{"formula": "orthorhombic Pd₇Se₄ (100) on a rhombohedral BaSnF₆ (101̄0) substrate", "xc": "r2SCAN+rVV10", "shortest nearest-neighbor distance across the interface [angstrom]": 2.37}
{"formula": "a-ZrO₂ covered by W₃Fe", "xc": "r2SCAN with HSE06 band edges", "remark": "a learned potential made the glass; doubtful", "p-type SBH [eV]": 3.899}
{"formula": "monoclinic MoO₂ (100) on a tetragonal WSi₂ (001) substrate", "xc": "r2SCAN+rVV10", "work of interfacial separation [J m⁻²]": 2.29, "shortest nearest-neighbor distance across the interface [angstrom]": 1.68, "ΔΦ (film relative to the substrate) [eV]": -0.21}
{"formula": "cubic HfO₂ (110) on a c-BN (110) substrate", "xc": "r2SCAN+rVV10", "work of interfacial separation [J m⁻²]": 2.61, "shortest nearest-neighbor distance across the interface [angstrom]": 1.53, "interface dipole [eV]": -2.49}